| Crystal | Space group | System | Method | Remark | Result |
|---|---|---|---|---|---|
| α-quartz SiO2 | P3221 | C on O's site next to interstitial K, net spin 0 μB at charge +3 and 1 μB at charge +2 | HSE06 | it has rearranged away from the named sites; the same atoms are lower as another defect; the pair isn't bound at some charges; an unsure charge correction; one vibration describes it poorly; such values missed their lab check | electron–phonon coupling strength (Huang–Rhys factor) in charge state +3, from the geometry of charge state +2 90; effective phonon frequency ħΩ for charge state +3 in the +3/+2 configuration coordinate diagram 19 meV; electron–phonon coupling strength (Huang–Rhys factor) in charge state +2, from the geometry of charge state +3 59; effective phonon frequency ħΩ for charge state +2 in the +3/+2 configuration coordinate diagram 34 meV; emission FWHM at 0 K for electron capture in charge state +3 0.55 eV |
| corundum (aluminium oxide) | - | nearest-neighbor V_O–C_Al pair, total magnetic moment 1 μB for q = 0 and 2 μB for q = -1 | HISS | it has rearranged away from the named sites; one charge is never the lowest (negative U); the same atoms are lower as another defect; one vibration describes it poorly; such values missed their lab check | electron–phonon coupling strength (Huang–Rhys factor) in charge state 0, from the geometry of charge state -1 22; effective phonon frequency ħΩ for charge state 0 in the 0/-1 configuration coordinate diagram 97 meV; electron–phonon coupling strength (Huang–Rhys factor) in charge state -1, from the geometry of charge state 0 68; effective phonon frequency ħΩ for charge state -1 in the 0/-1 configuration coordinate diagram 59 meV |